First-principles data

With PBEsol0, we obtain for K2MgZrSe3S [Pm] (remark: doubtful: it includes the strain energy of another functional's geometry) an energy of mixing from K2MgZrS4 and K2MgZrSe4 in the P2/m structure of 0.754 meV/atom. Calculations on K2MgZrSeS3 [Pm] with HSE06 hybrid DFT (remark: doubtful: it includes the strain energy of another functional's geometry) yield an energy of mixing from K2MgZrS4 and K2MgZrSe4 in the P2/m structure of 1.143 meV/atom.